rev-vdW-DF2//r2SCAN+rVV10 run on bare Ru(0001) slab, reaction [C2H3O2]* + MoCl5 → Cl* + [C2H3O2]MoCl4* at a full inhibitor layer of acetic acid (bound by AcOH → C2H3O2* + ½ H2; 7.6 per nm²), less one molecule per cell,, 1.57 nm² surface unit cell (remark: not checked against measurements) finished: energy change of reaction from isolated reactants to adsorbed products = -1.91 eV
r2SCAN+rVV10 run on bare Mo(110) slab, reaction C4H11OSi* + H2 → SiMe3(OMe) + H* at a full inhibitor layer of methoxytrimethylsilane (bound by SiMe3(OMe) → SiC4H11O* + ½ H2; 2.6 per nm²), 1.54 nm² surface unit cell (remark: this method missed its lab check on layers' densities and losses) finished: energy change of reaction from isolated reactants to adsorbed products = -0.51 eV, ΔE_rxn (separated reactants → separated products) = 0.38 eV, reaction energy for desorption of the gaseous product = 0.89 eV
optB88-vdW//rev-vdW-DF2 run on CH3O(ads) → HCHO(ads) + H(ads) on the Rh(211) surface (remark: not checked against measurements) finished: surface reaction energy ΔE, each adsorbate in its own cell = 0.01 eV
HSE06-D3(BJ)//r2SCAN+rVV10 with a ωB97M-V cluster correction run on silanol-terminated SiO2(101) in the α-cristobalite structure, αOH = 4.9 OH/nm² (single silanols only), reaction O-H* + WCl5 → O-WCl4* + HCl (first ligand exchange), surface cell area 1.63 nm² (remark: not checked against measurements) finished: ΔE_rxn from the separated reactants to the separated products = -0.92 eV, E(adsorbed products) − E(separated reactants), before desorption = -1.31 eV, energy cost of desorbing the gaseous product from the surface = 0.39 eV